First-principles data

Formula	Space group	System	measured	Method	Remark	Surface energy [J/m²]
tetragonal Ga2GeSe(110)	I-42d	slab thickness = 10.1 Å	-	HSE06	-	0.58
YScN2	I41/amd	(001) surface, 9.3 Å film	-	LDA	-	1.33
inverse Heusler GaFeMn2(110)	F-43m	slab thickness = 6.0 Å	-	HISS	doubtful: it includes the strain energy of another functional's geometry	0.74
tetragonal Cu2PrSi2(100)	I4/mmm	slab thickness = 6.0 Å	-	PBEsol	-	1.72
tetragonal Co2Sr3O4Cl2(101)	I4/mmm	slab thickness = 7.6 Å	-	LDA	doubtful: it includes the strain energy of another functional's geometry	1.17
Y4Rh2Au	R-3m	(10-11) surface, 8.2 Å film	-	r2SCAN	-	1.07
LaPd4Sn6	I-42m	(001) surface, 15.0 Å film	-	MACE-MPA-0 (machine-learned potential)	-	0.60
orthorhombic silver thioarsenate (Ag3AsS4)	Pmn21	(100) face, slab thickness = 3.9 Å	-	PET-OMat-S (machine-learned potential)	-	0.31
hexagonal Pd2BaGe(11-20)	P63/mmc	slab thickness = 10.9 Å	-	vdW-DF3-opt1	doubtful: it includes the strain energy of another functional's geometry	0.98
trigonal Sn2Ir2Mg(0001)	P-3m1	slab thickness = 10.8 Å	-	HSE06	doubtful: it includes the strain energy of another functional's geometry	0.97
KAuCl2	C2/m	(010) surface, 14.8 Å film	-	PBEsol	-	0.10
tetragonal GaCuSrN(100)	P4/nmm	slab thickness = 7.5 Å	-	PET-OMat-S (machine-learned potential)	-	0.83
tetragonal Ni2PdCoFe4(100)	I4mm	slab thickness = 9.0 Å	-	r2SCAN	-	2.31
tetragonal Al5Sc4Mg(101)	P4/mmm	slab thickness = 6.2 Å	-	SOGGA	doubtful: it includes the strain energy of another functional's geometry	1.57
ScGaO3	C2/c	(001) surface, 10.6 Å film	-	MACE-MPA-0 (machine-learned potential)	-	1.23
tetragonal AlV8(110)	I4/mmm	slab thickness = 6.3 Å	-	MACE-MPA-0 (machine-learned potential)	-	2.66
hexagonal Pt3Mn(0001)	P63/mmc	slab thickness = 9.0 Å	-	r2SCAN	-	1.65
tetragonal AlScGe(001)	I4/mmm	slab thickness = 13.7 Å	-	PBEsol	-	0.99
Nb2Co3Cu	Ama2	(010) surface, 12.3 Å film	-	HSE12s	doubtful: it includes the strain energy of another functional's geometry	2.13
tetragonal GaZn2Au(110)	P4/mmm	slab thickness = 4.9 Å	-	HSE06	doubtful: it includes the strain energy of another functional's geometry	0.44
trigonal Zr6CN2(10-10)	P-31m	slab thickness = 14.7 Å	-	SOGGA	doubtful: it includes the strain energy of another functional's geometry	2.15
monoclinic TaBa2Li3N4(001)	C2/c	slab thickness = 14.4 Å	-	MACE-MPA-0 (machine-learned potential)	-	0.64
Y2FeIrGa4	Amm2	(010) surface, 8.4 Å film	-	HISS	not the ground state; doubtful: it includes the strain energy of another functional's geometry	1.48
cubic vanadium (V)	Pm-3n	(001) face, slab thickness = 11.2 Å	V (bcc, Im-3m): mean surface energy = 2.5 J/m²	MEAM (force field)	-	2.37